{"formula": "Y2MnPt4Al3", "sg": "P-4m2", "xc": "r2SCAN", "mean Bader basin volume (Y) [Å³]": 15.4, "mean Bader basin volume (Mn) [Å³]": 12.8, "mean Bader basin volume (Pt) [Å³]": 29.4, "mean Bader basin volume (Al) [Å³]": 7.0}
{"formula": "NaScIn2F6", "sg": "R3m", "xc": "r2SCAN", "electrons per atom (filled shells, Sc 3d)": 1.0, "band centre from the valence band top (filled shells, Sc 3d) [eV]": -4.80, "electrons per atom (filled shells, In 5s)": 1.8, "band centre from the valence band top (filled shells, In 5s) [eV]": -1.23, "electrons per atom (filled shells, In 5p)": 0.5, "band centre from the valence band top (filled shells, In 5p) [eV]": -3.63}
{"formula": "C16H15ClN2O6", "sg": "P-1", "xc": "r2SCAN+rVV10", "distance to the next valence band [eV]": 0.09}
{"formula": "Ni2PdZn3", "sg": "P4/mmm", "xc": "r2SCAN", "interband ε2 (0.5 eV)": 30, "interband ε2 (0.75 eV)": 24, "interband ε2 (1 eV)": 19, "interband ε2 (1.25 eV)": 20, "interband ε2 (1.5 eV)": 18, "interband ε2 (2 eV)": 13}
{"formula": "CoNiCuGe2", "sg": "Pmma", "xc": "r2SCAN", "formation energy [eV/atom]": -0.12}
{"formula": "La3Zn2Ge4", "sg": "C2/m", "xc": "r2SCAN", "interband ε2 (0.5 eV)": 27, "interband ε2 (0.75 eV)": 28, "interband ε2 (1 eV)": 29, "interband ε2 (1.25 eV)": 27, "interband ε2 (1.5 eV)": 25, "interband ε2 (2 eV)": 17}
{"formula": "CaGa2Se2S2", "sg": "Cccm", "xc": "r2SCAN", "quadrupole coupling size (Ga) [MHz]": 11.8, "highest NQR line (Ga) [MHz]": 6.76, "field gradient Vzz (Se) [×10²¹ V/m²]": -20.0, "field gradient's asymmetry (Se)": 0.61, "field gradient Vzz (S) [×10²¹ V/m²]": -8.66, "field gradient's asymmetry (S)": 0.53}
{"formula": "caesium hexafluorocobaltate(IV) (Cs2CoF6)", "sg": "Fm-3m", "xc": "r2SCAN+U", "mean Bader basin volume (Cs) [Å³]": 34.6, "mean Bader basin volume (Co) [Å³]": 6.1, "mean Bader basin volume (F) [Å³]": 15.2}
{"formula": "Ti4AlC2Sb", "sg": "P-6m2", "xc": "r2SCAN", "reflectance (450 nm) [%]": 39, "reflectance (550 nm) [%]": 48, "reflectance (633 nm) [%]": 52, "reflectance (650 nm) [%]": 54}
{"formula": "IrPtZnGa", "sg": "F-43m", "xc": "r2SCAN", "states at the Fermi level [per eV per atom]": 0.45}
{"formula": "Ag4SnTe5", "sg": "I4/m", "xc": "r2SCAN+rVV10", "electrons per atom (filled shells, Ag 4d)": 9.8, "band centre from the Fermi level (filled shells, Ag 4d) [eV]": -4.46, "electrons per atom (filled shells, Sn 5s)": 1.6, "band centre from the Fermi level (filled shells, Sn 5s) [eV]": -7.06, "electrons per atom (filled shells, Sn 5p)": 2.2, "electrons per atom (filled shells, Te 5s)": 1.8}
{"formula": "PrCu4Al8", "sg": "I4/mmm", "xc": "r2SCAN", "interband ε2 (0.5 eV)": 85, "interband ε2 (0.75 eV)": 75, "interband ε2 (1 eV)": 47, "interband ε2 (1.25 eV)": 46, "interband ε2 (1.5 eV)": 36, "interband ε2 (2 eV)": 31}
{"formula": "SrLaFeTiO6", "sg": "F-43m", "xc": "r2SCAN+U", "field gradient Vzz (Sr) [×10²¹ V/m²]": 0.00, "field gradient Vzz (La) [×10²¹ V/m²]": 0.00, "field gradient Vzz (Fe) [×10²¹ V/m²]": 0.00, "field gradient Vzz (Ti) [×10²¹ V/m²]": -0.042, "field gradient's asymmetry (Ti)": 0.00, "quadrupole coupling size (Ti) [MHz]": 0.248}
{"formula": "C10H11N3O5", "sg": "P-1", "xc": "r2SCAN + SOC", "valence spin splitting [meV]": 0.00, "valence spin splitting coefficient α [eV Å]": 0.00, "conduction spin splitting [meV]": 0.00, "conduction spin splitting coefficient α [eV Å]": 0.00}
{"formula": "LiGe3P3", "sg": "Pmc2_1", "xc": "r2SCAN + SOC", "valence spin splitting [meV]": 0.00, "conduction spin splitting [meV]": 0.00}
{"formula": "TmAgP2Se6", "sg": "P-31c", "xc": "r2SCAN+rVV10", "mean Bader basin volume (Ag) [Å³]": 20.2, "mean Bader basin volume (Tm) [Å³]": 15.2, "mean Bader basin volume (P) [Å³]": 14.8, "mean Bader basin volume (Se) [Å³]": 30.9}
{"formula": "Pr3NS3", "sg": "Pnma", "xc": "r2SCAN", "distance to the next valence band [eV]": 0.00}
{"formula": "full-Heusler Rh2MnSb", "sg": "Fm-3m", "xc": "r2SCAN", "magnetic moment [μB/atom]": 1.38}
{"formula": "Sr7ZrN6", "sg": "Pbcn", "xc": "r2SCAN", "r2SCAN gap without the coupling [eV]": 1.48}
{"formula": "Y2Pt3CuSi4", "sg": "P-4m2", "xc": "r2SCAN", "nearest neighbours (Pt–Si) [Å]": 2.40, "nearest neighbours (Cu–Si) [Å]": 2.44, "nearest neighbours (Y–Si) [Å]": 3.13}
{"formula": "Cs2YGaBr6", "sg": "P2_1/c", "xc": "r2SCAN+rVV10", "hole mass (at 20° from the normal to the bc plane) [m_e]": 0.79, "hole mass (at 20° from c) [m_e]": 0.81, "hole mass (along b) [m_e]": 0.89}
{"formula": "TiIrGa5", "sg": "P4/mmm", "xc": "r2SCAN", "states at Fermi level with spin-orbit coupling [per eV per atom]": 0.40}
{"formula": "LiAc3Cr2O9", "sg": "C2", "xc": "r2SCAN+U", "nearest neighbours (Cr–O) [Å]": 1.81, "nearest neighbours (Li–O) [Å]": 2.03, "nearest neighbours (Ac–O) [Å]": 2.70}
{"formula": "CdSnAsP", "sg": "R3m", "xc": "r2SCAN+rVV10", "band centre from the Fermi level (filled shells, As 4s) [eV]": -11.31, "electrons per atom (filled shells, As 4p)": 3.7, "band centre from the Fermi level (filled shells, As 4p) [eV]": -3.32, "electrons per atom (filled shells, P 3p)": 4.3, "band centre from the Fermi level (filled shells, P 3p) [eV]": -2.57}